DFT results

1. gas-phase ligand exchange Ru(acac)2(CO)2 + Si2H6 → RuH(acac)(CO)2 + CH3C(O)CHC(CH3)OSiH2SiH3, acac: acetylacetonate: transition-state theory with Eckart tunneling on PW6B95-D3(BJ)//ωB97X-D3(BJ) (remark: not checked against measurements; part of the path wasn't followed, so the barrier may be higher) log10 of the high-pressure-limit rate constant (cm³ molecule⁻¹ s⁻¹) at 100 °C -29.0, log10 of the high-pressure-limit rate constant (cm³ molecule⁻¹ s⁻¹) at 200 °C -25.9, log10 of the high-pressure-limit rate constant (cm³ molecule⁻¹ s⁻¹) at 300 °C -23.9, log10 of the high-pressure-limit rate constant (cm³ molecule⁻¹ s⁻¹) at 400 °C -22.5
2. gas-phase reaction SiHCl3 + (CH3)3CNH2 → SiCl3NHC(CH3)3 + H2: transition-state theory with Eckart tunneling on r²SCAN-D4//ωB97X-D3(BJ) (remark: the same calculation in ωB97M-V missed its lab check on rates) log10 of the high-pressure-limit rate constant (cm³ molecule⁻¹ s⁻¹) at 100 °C -32.4, log10 of the high-pressure-limit rate constant (cm³ molecule⁻¹ s⁻¹) at 200 °C -29.0, log10 of the high-pressure-limit rate constant (cm³ molecule⁻¹ s⁻¹) at 300 °C -26.7, log10 of the high-pressure-limit rate constant (cm³ molecule⁻¹ s⁻¹) at 400 °C -25.0
3. vapor-phase conversion of SiH2I2 and SiH3 into SiH2I and SiH3I by an abstraction mechanism: transition-state theory with Eckart tunneling on PW6B95-D3(BJ)//ωB97X-D3(BJ) log10 of the high-pressure-limit rate constant (cm³ molecule⁻¹ s⁻¹) at 100 °C -15.1, log10 of the high-pressure-limit rate constant (cm³ molecule⁻¹ s⁻¹) at 200 °C -14.8, log10 of the high-pressure-limit rate constant (cm³ molecule⁻¹ s⁻¹) at 300 °C -14.5, log10 of the high-pressure-limit rate constant (cm³ molecule⁻¹ s⁻¹) at 400 °C -14.3
4. addition MoO2Cl2(g) + NH3(g) → MoO(NH2)(OH)Cl2(g): transition-state theory with Eckart tunneling on r²SCAN-D4//ωB97X-D3(BJ) (remark: not checked against measurements; may be far slower at low pressure) log10 of the high-pressure-limit rate constant (cm³ molecule⁻¹ s⁻¹) at 100 °C -25.2, log10 of the high-pressure-limit rate constant (cm³ molecule⁻¹ s⁻¹) at 200 °C -22.8, log10 of the high-pressure-limit rate constant (cm³ molecule⁻¹ s⁻¹) at 300 °C -21.2, log10 of the high-pressure-limit rate constant (cm³ molecule⁻¹ s⁻¹) at 400 °C -20.0
5. addition MoOCl4(g) + HCl(g) → Mo(OH)Cl5(g): transition-state theory with Eckart tunneling on PW6B95-D3(BJ)//ωB97X-D3(BJ) (remark: not checked against measurements; may be far slower at low pressure) log10 of the high-pressure-limit rate constant (cm³ molecule⁻¹ s⁻¹) at 100 °C -27.8, log10 of the high-pressure-limit rate constant (cm³ molecule⁻¹ s⁻¹) at 200 °C -24.7, log10 of the high-pressure-limit rate constant (cm³ molecule⁻¹ s⁻¹) at 300 °C -22.7, log10 of the high-pressure-limit rate constant (cm³ molecule⁻¹ s⁻¹) at 400 °C -21.3
6. the gas-phase protolysis MoCl5 + (CH3)3CNH2 → Mo((CH3)3CNH)Cl4 + HCl: transition-state theory with Eckart tunneling on ωB97M-V//ωB97X-D3(BJ) (remark: this method missed its lab check on rates) log10 of the high-pressure-limit rate constant (cm³ molecule⁻¹ s⁻¹) at 100 °C -18.3, log10 of the high-pressure-limit rate constant (cm³ molecule⁻¹ s⁻¹) at 200 °C -17.7, log10 of the high-pressure-limit rate constant (cm³ molecule⁻¹ s⁻¹) at 300 °C -17.3, log10 of the high-pressure-limit rate constant (cm³ molecule⁻¹ s⁻¹) at 400 °C -17.0
7. the gas-phase ligand exchange Co(CH2CHCH2)(CO)3 + SiH2Cl2 → CoH(CO)3 + SiHCl2CH2CHCH2: transition-state theory with Eckart tunneling on ωB97M-V//ωB97X-D3(BJ) (remark: not checked against measurements; part of the path wasn't followed, so the barrier may be higher) log10 of the high-pressure-limit rate constant (cm³ molecule⁻¹ s⁻¹) at 100 °C -29.1, log10 of the high-pressure-limit rate constant (cm³ molecule⁻¹ s⁻¹) at 200 °C -26.1, log10 of the high-pressure-limit rate constant (cm³ molecule⁻¹ s⁻¹) at 300 °C -24.2, log10 of the high-pressure-limit rate constant (cm³ molecule⁻¹ s⁻¹) at 400 °C -22.8
8. vapor-phase abstraction reaction of Ga(CH3)3 with chlorine atoms producing Ga(CH2)(CH3)2 and HCl: transition-state theory with Eckart tunneling on ωB97M-V//ωB97X-D3(BJ) (remark: overstated, as the saddle lies below the reactants; the pair may be trapped as a complex) log10 of the high-pressure-limit rate constant (cm³ molecule⁻¹ s⁻¹) at 100 °C -9.5, log10 of the high-pressure-limit rate constant (cm³ molecule⁻¹ s⁻¹) at 200 °C -9.8, log10 of the high-pressure-limit rate constant (cm³ molecule⁻¹ s⁻¹) at 300 °C -10.0, log10 of the high-pressure-limit rate constant (cm³ molecule⁻¹ s⁻¹) at 400 °C -10.2